{"compound": "MgSbF5", "space_group": "P21/c, #14", "system": "-0.8% biaxial strain parallel to (010)", "method": "DFT (PBE)", "longest distance from Sb to its first shell of neighbours [Å]": 2.354, "strain normal to the (010) plane [%]": 0.593}
{"compound": "Ga3As2Sb", "space_group": "Imm2, #44", "system": "-1% biaxial strain parallel to (100)", "method": "DFT (PBEsol)", "longest distance from Sb to its first shell of neighbours [Å]": 2.620, "strain normal to the (100) plane [%]": 0.625}
{"compound": "As3Sb", "space_group": "Pm, #6", "system": "ε_[001] = +0.8%, uniaxial", "method": "DFT (PBEsol)", "remark": "doubtful", "longest distance from Sb to its first shell of neighbours [Å]": 3.063}
{"compound": "BiSbO4", "space_group": "Cmmm, #65", "method": "DFT (PBE)", "longest distance from Sb to its first shell of neighbours [Å]": 2.100}
{"compound": "In4Ga2As3Sb3", "space_group": "Amm2, #38", "method": "DFT (PBEsol)", "longest distance from Sb to its first shell of neighbours [Å]": 3.061}
{"compound": "Ga2Al2SbAs3", "space_group": "Amm2", "system": "+1.5% uniaxial strain along [010]", "method": "DFT (PBEsol)", "longest distance from Sb to its first shell of neighbours [Å]": 2.604, "mean transverse strain [%]": -0.377}
{"compound": "Ga7AlSb8", "space_group": "Pmm2", "system": "-2.4% biaxial strain in the (001) plane", "method": "DFT (PBEsol)", "longest distance from Sb to its first shell of neighbours [Å]": 2.643, "strain normal to the (001) plane [%]": 2.203}
{"compound": "Au2PbPSb", "space_group": "Amm2, #38", "system": "+3% biaxial strain parallel to (001)", "method": "DFT (PBE)", "longest distance from Sb to its first shell of neighbours [Å]": 2.648, "strain normal to the (001) plane [%]": -2.087}
{"compound": "NbSb2", "space_group": "C2/m, #12", "system": "+1.6% biaxial strain parallel to (010)", "method": "r2SCAN meta-GGA", "longest distance from Sb to its first shell of neighbours [Å]": 3.068, "strain normal to the (010) plane [%]": -1.148}
{"compound": "TaSbO5", "space_group": "Pm, #6", "system": "-0.8% biaxial strain parallel to (100)", "method": "DFT-LDA", "longest distance from Sb to its first shell of neighbours [Å]": 2.078, "strain normal to the (100) plane [%]": 0.708}
{"compound": "stibiocolumbite (SbNbO4)", "system": "+1% biaxial strain parallel to (001)", "method": "r2SCAN meta-GGA", "longest distance from Sb to its first shell of neighbours [Å]": 2.624}
{"compound": "Ga2AlSb3", "space_group": "Pm, #6", "system": "ε_[001] = +1%, uniaxial", "method": "r2SCAN meta-GGA", "longest distance from Sb to its first shell of neighbours [Å]": 2.687, "mean transverse strain [%]": -0.182}
{"compound": "Pd2InSb", "space_group": "Pmma", "system": "+2% biaxial strain in the (010) plane", "method": "DFT (PBE)", "longest distance from Sb to its first shell of neighbours [Å]": 2.787, "strain normal to the (010) plane [%]": -2.742}
{"compound": "KSbO3", "space_group": "Pnma, #62", "method": "DFT (PBEsol)", "longest distance from Sb to its first shell of neighbours [Å]": 1.996}
{"compound": "In4SbBi3", "space_group": "Amm2, #38", "system": "ε_[010] = -0.8%, uniaxial", "method": "DFT (PBEsol)", "longest distance from Sb to its first shell of neighbours [Å]": 3.042, "mean transverse strain [%]": 0.352}
{"compound": "Al4As3Sb", "space_group": "Pmm2, #25", "system": "-2.4% biaxial strain parallel to (100)", "method": "DFT (PBE)", "longest distance from Sb to its first shell of neighbours [Å]": 2.622, "strain normal to the (100) plane [%]": 1.558}
{"compound": "SbAs7", "space_group": "Pm", "system": "+1% biaxial strain in the (100) plane", "method": "PBE+D3(BJ)", "longest distance from Sb to its first shell of neighbours [Å]": 2.696, "strain normal to the (100) plane [%]": -0.893}
{"compound": "Sb2O5", "space_group": "P21/c, #14", "system": "under 10 GPa pressure", "method": "r2SCAN meta-GGA", "longest distance from Sb to its first shell of neighbours [Å]": 2.111, "change in volume [%]": -5.585}
{"compound": "Ga5As4Sb", "space_group": "Cm, #8", "system": "ε_[010] = -1.5%, uniaxial", "method": "DFT (PBEsol)", "longest distance from Sb to its first shell of neighbours [Å]": 2.622, "mean transverse strain [%]": 0.345}
{"compound": "Al4PSb3", "space_group": "Pmm2, #25", "system": "-1% biaxial strain parallel to (001)", "method": "DFT (PBEsol)", "longest distance from Sb to its first shell of neighbours [Å]": 2.682, "strain normal to the (001) plane [%]": 1.017}
{"compound": "BiSb3Te6", "space_group": "Cm", "system": "+1% biaxial strain in the (001) plane", "method": "PBE+D3(BJ)", "longest distance from Sb to its first shell of neighbours [Å]": 3.299, "strain normal to the (001) plane [%]": -1.288}
{"compound": "In5GaSb6", "space_group": "C2/m, #12", "system": "under 0.5 GPa pressure", "method": "r2SCAN meta-GGA", "longest distance from Sb to its first shell of neighbours [Å]": 3.090, "change in volume [%]": -0.860}
{"compound": "SbGaS2Te", "space_group": "Imm2, #44", "method": "r2SCAN meta-GGA", "longest distance from Sb to its first shell of neighbours [Å]": 2.849}
{"compound": "ZrSb2", "space_group": "Fddd, #70", "system": "-0.75% biaxial strain parallel to (100)", "method": "DFT (PBE)", "longest distance from Sb to its first shell of neighbours [Å]": 3.241, "strain normal to the (100) plane [%]": 0.584}